With r2SCAN with HSE06's shift, we obtain for amorphous Zr83Al11La6 oxide (remark: a learned potential made the glass) a theoretical Tauc gap of 5.19 eV and a refractive index at 633 nm of 2.148.
Calculations on a-(Ti₀.₇₂Zr₀.₂₈)O₂ with r2SCAN with HSE06's shift (remark: a learned potential made the glass) yield a theoretical Tauc gap of 4.12 eV and a refractive index at 633 nm of 2.345.
Calculations on amorphous silicon boron magnesium aluminum oxide (Si₀.₅B₀.₂₄Mg₀.₁₉Al₀.₀₇O₁.₆₅₅) with r2SCAN+rVV10 (remark: a learned potential made the glass) yield a density of 2.391 g/cm³, a Young's modulus of 68.7 GPa, a mean coordination of the cations of 3.93, a mean bond length of 1.679 Å and a formation energy of -2.87 eV/atom.
Calculations on amorphous aluminum barium lanthanum silicon oxide (Al₀.₃₄Ba₀.₃La₀.₂₈Si₀.₀₈O₁.₃₉) with r2SCAN+rVV10 (remark: a learned potential made the glass) yield a density of 4.867 g/cm³, a Young's modulus of 64.5 GPa, a mean coordination of the cations of 5.65, a mean bond length of 2.378 Å and a formation energy of -3.36 eV/atom.
Calculations on amorphous Ge26Ga8Se66 with r2SCAN+D3 (remark: a learned potential made the glass) yield a formation energy of -0.251 eV/atom.
With r2SCAN with HSE06's shift, we obtain for a-Te-Se-S-Ge (28 at.% Se, 18 at.% S and 16 at.% Ge, balance Te) (remark: a learned potential made the glass) a refractive index at 1550 nm of 3.212.
With r²SCAN, we obtain for amorphous zirconium aluminum oxide (Zr₀.₅₇Al₀.₄₃O₁.₇₈₅) (remark: a learned potential made the glass) a static dielectric constant of 17.6.
Calculations on a-Te-As-Ge-Si-Se (27 at.% As, 18 at.% Ge, 13 at.% Si and 7.6 at.% Se, balance Te) with r2SCAN+D3 (remark: a learned potential made the glass) yield a formation energy of 0.0325 eV/atom.
Calculations on a-Se-Ge (35 at.% Ge, balance Se) with r2SCAN+D3 (remark: a learned potential made the glass) yield a formation energy of -0.179 eV/atom.
With r²SCAN, we obtain for a-(Sn₀.₇₇Ge₀.₂₃)O₂ (remark: a learned potential made the glass) a static dielectric constant of 13.8.
Calculations on a-Si₂₃.₇Ca₁₇.₁O₄₈.₅N₁₀.₇ with r²SCAN (remark: a learned potential made the glass) yield a static dielectric constant of 8.74.
With r2SCAN+rVV10, we obtain for amorphous Ta65Al27Zr8 oxide (remark: a learned potential made the glass) a density of 6.388 g/cm³, a Young's modulus of 95.2 GPa, a mean coordination of the cations of 5.30, a mean bond length of 1.936 Å and a formation energy of -3.10 eV/atom.
With r²SCAN, we obtain for amorphous Fe-B-P alloy (20 at.% B and 19 at.% P, balance Fe) (remark: a learned potential made the glass) a density of 6.685 g/cm³, a mean coordination of 11.2, a mean bond length of 2.423 Å and a formation energy of -0.0960 eV/atom.
Calculations on a-Te-Ge-Ag (39 at.% Ge and 21 at.% Ag, balance Te) with r2SCAN+rVV10 (remark: a learned potential made the glass) yield a density of 6.258 g/cm³, a Young's modulus of 39.0 GPa, a mean coordination of 4.14, a mean bond length of 2.743 Å and a formation energy of 0.0602 eV/atom.
With r²SCAN, we obtain for amorphous Ta45Ti28Ge18Si9 oxide (remark: a learned potential made the glass) a static dielectric constant of 16.1.
Calculations on a-As-Te-Sb-Se (26 at.% Te, 24 at.% Sb and 20 at.% Se, balance As) with r2SCAN with HSE06's shift (remark: a learned potential made the glass; this method failed a lab check: Tauc gap, between like materials) yield a theoretical Tauc gap of 0.871 eV.
Calculations on amorphous Ge30Se40S30 with r2SCAN with HSE06's shift (remark: a learned potential made the glass) yield a refractive index at 1550 nm of 2.212.
Calculations on amorphous Si80P13Ge7 oxide with r2SCAN with HSE06's shift (remark: a learned potential made the glass) yield a theoretical Tauc gap of 6.80 eV and a refractive index at 633 nm of 1.468.
Calculations on amorphous bismuth tellurium oxide (Bi₀.₇Te₀.₃O₁.₆₅) with r2SCAN+rVV10 (remark: a learned potential made the glass) yield a density of 7.646 g/cm³, a Young's modulus of 40.5 GPa, a mean coordination of the cations of 4.99, a mean bond length of 2.229 Å and a formation energy of -1.26 eV/atom.
Calculations on amorphous In41Ga39Sn20 oxide with r2SCAN+rVV10 (remark: a learned potential made the glass) yield a density of 6.227 g/cm³, a Young's modulus of 115 GPa, a mean coordination of the cations of 5.31, a mean bond length of 2.048 Å and a formation energy of -1.86 eV/atom.
Calculations on a-Ge-Se-S-Ga (28 at.% Se, 19 at.% S and 8 at.% Ga, balance Ge) with r2SCAN with HSE06's shift (remark: a learned potential made the glass; this method failed a lab check: Tauc gap, between like materials) yield a theoretical Tauc gap of 0.892 eV.
With r2SCAN with HSE06's shift, we obtain for a-Se-S-In (31 at.% S and 8 at.% In, balance Se) (remark: a learned potential made the glass; this method failed a lab check: Tauc gap, between like materials) a theoretical Tauc gap of 1.52 eV.
Calculations on amorphous Fe-Co-Zr alloy (43 at.% Co and 10 at.% Zr, balance Fe) with r²SCAN (remark: a learned potential made the glass) yield a density of 8.020 g/cm³, a mean coordination of 12.7, a mean bond length of 2.622 Å and a formation energy of 0.00914 eV/atom.
With r²SCAN, we obtain for a-Si₂₉.₆B₆.₈Mg₅.₉O₂₂.₅N₃₅.₂ (remark: a learned potential made the glass) a static dielectric constant of 7.80.
With r2SCAN with HSE06's shift, we obtain for a-Se-Ge-As (25 at.% Ge and 14 at.% As, balance Se) (remark: a learned potential made the glass; this method failed a lab check: Tauc gap, between like materials) a theoretical Tauc gap of 1.60 eV.
Calculations on a-Si-B-Al-Mg-O (cation ratio Si:B:Al:Mg = 77:10:8:5) with r2SCAN+rVV10 (remark: a learned potential made the glass) yield a density of 2.265 g/cm³, a Young's modulus of 65.9 GPa, a mean coordination of the cations of 3.92, a mean bond length of 1.634 Å and a formation energy of -2.93 eV/atom.
With r²SCAN, we obtain for a-Si₂₁B₁₇.₉O₄₅.₉N₁₅.₃ (remark: a learned potential made the glass) a static dielectric constant of 4.25.
Calculations on amorphous Hf70Al30 oxynitride with 32% N with r²SCAN (remark: a learned potential made the glass) yield a static dielectric constant of 18.6.
With r2SCAN+rVV10, we obtain for amorphous zirconium aluminum yttrium oxide (Zr₀.₅₁Al₀.₃Y₀.₁₉O₁.₇₅₅) (remark: a learned potential made the glass) a density of 4.858 g/cm³, a Young's modulus of 139 GPa, a mean coordination of the cations of 5.97, a mean bond length of 2.094 Å and a formation energy of -3.58 eV/atom.
With r2SCAN with HSE06's shift, we obtain for a-Ge-Te-As-S (25 at.% Te, 21 at.% As and 18 at.% S, balance Ge) (remark: a learned potential made the glass; this method failed a lab check: Tauc gap, between like materials) a theoretical Tauc gap of 0.571 eV.
Calculations on a-Te-Se-Ga-Si (20.8 at.% Se, 13 at.% Ga and 7 at.% Si, balance Te) with a learned potential yield a density of 5.024 g/cm³, a number density of 29.38 atoms/nm³ and a mean coordination of 2.579.
Calculations on a-Te-Ge-Si (29 at.% Ge and 19 at.% Si, balance Te) with r2SCAN with HSE06's shift (remark: a learned potential made the glass) yield a refractive index at 1550 nm of 4.036.